## ScSeF in C2/m, monoclinic, keeping the InSeF lattice
HSE06+D3(BJ) results
theoretical bandgap: 3.02 eV

## C22F14 in P21/c
HSE12 results
electron effective mass: 3.04 m0